DFT results

Calculations on the (010) surface plane of Ag$_{2}$GeSSe$_{2}$ in Cmc2$_{1}$ (3.6 Å film) with r2SCAN+rVV10 yield a valence band maximum below the vacuum level of 5.5 eV.